ordered HgCuAs₀.₇₅P₀.₂₅ [I4mm, No. 107]
functional: DFT (r2SCAN)
electronic density of states near the Fermi level (within about 0.4 eV): 0.326 states/eV per atom

La₂CuAuZn₄Ge₂ [Amm2, No. 38]
functional: DFT (PBEsol)
electronic density of states near the Fermi level (within about 0.4 eV): 0.400 states/eV per atom
maximum phonon frequency at Γ (simulation cell): 250.7 cm-1
excess enthalpy over a mechanical mixture of I4mm LaAuZn₂Ge and I4mm LaCuZn₂Ge: -2.487 meV atom⁻¹

La2Zn2Al4SiGe [Amm2]
functional: vdW-DF2
electronic density of states near the Fermi level (within about 0.4 eV): 0.504 states/eV per atom

ordered Mo₀.₅W₁.₅N [Pmm2, No. 25]
functional: hybrid DFT (HSE06)
electronic density of states near the Fermi level (within about 0.4 eV): 0.269 states/eV per atom
maximum phonon frequency at Γ (simulation cell): 615.4 cm-1
excess enthalpy over a mechanical mixture of Pmmn Mo₂N and Pmmn W₂N: 1.264 meV atom⁻¹

ordered V₃Mo₁.₅W₀.₅ [Amm2, No. 38]
functional: DFT (r2SCAN)
electronic density of states near the Fermi level (within about 0.4 eV): 1.031 states/eV per atom
maximum phonon frequency at Γ (simulation cell): 297.2 cm-1
excess enthalpy over a mechanical mixture of I4/mmm V₃W₂ and I4/mmm V₃Mo₂: 1.038 meV atom⁻¹

IrInO₄ [I4₁md, No. 109], on the lattice of IrAlO4
functional: hybrid DFT (HSE06)
electronic density of states near the Fermi level (within about 0.4 eV): 0.240 states/eV per atom

VHfMoC₃ [P3̄m1, No. 164]
functional: hybrid DFT (HSE06)
electronic density of states near the Fermi level (within about 0.4 eV): 0.328 states/eV per atom

HfNb3Si2C6 [P3m1], on the lattice of HfTi3Si2C6
functional: optB88-vdW
electronic density of states near the Fermi level (within about 0.4 eV): 0.389 states/eV per atom

CaLaGa₂Si₂ [P3̄m1, No. 164]
functional: hybrid DFT (HSE06)
electronic density of states near the Fermi level (within about 0.4 eV): 0.300 states/eV per atom

ordered TiTaSe₀.₇₅S₀.₂₅ [I4mm, No. 107]
functional: optB88-vdW
electronic density of states near the Fermi level (within about 0.4 eV): 0.598 states/eV per atom

Ir₁₀CoNi [I4/mmm, No. 139]
functional: vdW-DF2
electronic density of states near the Fermi level (within about 0.4 eV): 1.119 states/eV per atom
spin polarization near E_F: -8.93 %
maximum spin magnetic moment on a single atom: 1.394 Bohr magnetons

Ba₄Mg₂PtAuSn₄ [Imm2, No. 44]
functional: HSE12s
electronic density of states near the Fermi level (within about 0.4 eV): 0.624 states/eV per atom

ZnBeAsH [P3m1, No. 156]
functional: SOGGA
electronic density of states near the Fermi level (within about 0.4 eV): 0.180 states/eV per atom

CoIr₃ [P4/mmm, No. 123]
functional: PBEsol+SOC
electronic density of states near the Fermi level (within about 0.4 eV): 1.286 states/eV per atom
maximum spin magnetic moment on a single atom: 0.856 Bohr magnetons
maximum on-site orbital magnetic moment (absolute value): 0.010 Bohr magnetons

La₃LuAg₄O₄ [I4mm, No. 107]
functional: DFT (PBEsol)
electronic density of states near the Fermi level (within about 0.4 eV): 0.232 states/eV per atom
maximum phonon frequency at Γ (simulation cell): 561.1 cm-1

Mo₂Sn₂PtS₁₀ [P3̄m1, No. 164]
functional: TM
electronic density of states near the Fermi level (within about 0.4 eV): 0.278 states/eV per atom
spin polarization near E_F: -2.62 %
maximum spin magnetic moment on a single atom: 0.108 Bohr magnetons

Hg₂AuCu [P4/mmm, No. 123]
functional: hybrid DFT (HSE06)
electronic density of states near the Fermi level (within about 0.4 eV): 0.249 states/eV per atom
maximum phonon frequency at Γ (simulation cell): 148.1 cm-1

Mg₂CoCu₃ [R3̄m, No. 166]
functional: r2SCAN-L
electronic density of states near the Fermi level (within about 0.4 eV): 0.886 states/eV per atom

CaAuIn₂ [Cmcm, No. 63]
functional: DFT (r2SCAN)
electronic density of states near the Fermi level (within about 0.4 eV): 0.301 states/eV per atom
maximum phonon frequency at Γ (simulation cell): 179.4 cm-1

Mo2Au [Fmmm]
functional: hybrid DFT (HSE06)
electronic density of states near the Fermi level (within about 0.4 eV): 0.577 states/eV per atom
maximum phonon frequency at Γ (simulation cell): 238.5 cm-1

Mn₃AuN [P4̄m2, No. 115]
functional: optB88-vdW
electronic density of states near the Fermi level (within about 0.4 eV): 0.936 states/eV per atom
maximum spin magnetic moment on a single atom: 2.880 Bohr magnetons

ZrVAs [Fmmm, No. 69]
functional: DFT-LDA
electronic density of states near the Fermi level (within about 0.4 eV): 0.663 states/eV per atom

Hf4VS6Se4 [P3m1]
functional: HSE06+D3(BJ)
electronic density of states near the Fermi level (within about 0.4 eV): 0.111 states/eV per atom
spin polarization near E_F: 72.23 %
maximum spin magnetic moment on a single atom: 1.680 Bohr magnetons

B2 MgSc [Pm-3m]
functional: hybrid DFT (HSE06)
electronic density of states near the Fermi level (within about 0.4 eV): 0.774 states/eV per atom